Simulation summary

According to r²SCAN, a Zn atom (bonded to 4 O; 3.71 Å from the defect) at an O vacancy (charge +2; the missing O was bonded to 1 Ga and 2 Zn; nearest metals Zn at 1.9 Å, Ga at 2.1 Å, Zn at 2.6 Å, Zn at 2.8 Å and Zn at 3.3 Å) in InGaZnO4 in the amorphous state (remark: such values missed their lab check; a learned potential made the glass) has an electric quadrupole interaction constant C_Q(⁶⁷Zn) of 21.3 MHz and an asymmetry parameter of the nuclear quadrupole interaction of 0.69.
At the r²SCAN level, a Zn atom (bonded to 4 O; to 3 O without the defect; 3.89 Å from the defect) at an O vacancy holding two H (charge +2; as one H on metal and a hydroxyl; the missing O was bonded to 2 In and 2 Zn; nearest metals Zn at 1.8 Å, Zn at 2.3 Å, In at 2.5 Å, In at 2.6 Å and Zn at 2.8 Å) in In-Zn-O in the amorphous phase (In:Zn at. ratio 1:3) (remark: such values missed their lab check; a learned potential made the glass) shows an electric quadrupole interaction constant C_Q(⁶⁷Zn) of 46.7 MHz and an asymmetry parameter of the nuclear quadrupole interaction of 0.18.
At the r²SCAN level, a Zn atom (neighbours O at 1.91 and 1.93 Å; H at 1.64 Å; nearest metal Zn at 2.57 Å; 1.64 Å from the defect) at an O vacancy holding one H (charge -1; as H on metal; the missing O was bonded to 4 Zn; nearest metals Zn at 1.1 Å, Zn at 1.6 Å, Zn at 2.2 Å, Zn at 3.2 Å and Zn at 3.3 Å) in amorphous In-Ga-Zn-O (In:Ga:Zn = 1:1:4) (remark: such values missed their lab check; a learned potential made the glass; metals trap two of the electrons, and in HSE06 such forms are almost never as stable as charge +1; includes a lasting rearrangement of the glass) shows an electric quadrupole interaction constant C_Q(⁶⁷Zn) of 33.2 MHz and an asymmetry parameter of the nuclear quadrupole interaction of 0.06.